Computed values

monoclinic As2OSe2 [C2/m, #12]
functional: r2SCAN+D3(BJ)
crystal density: 5.150 g cm⁻³
average nearest-neighbour interatomic distance: 2.166 Å
lattice parameter a: 10.87 Å
b-axis length: 3.935 Å
unit-cell edge length c: 9.991 Å
β (conventional cell): 102.3 degrees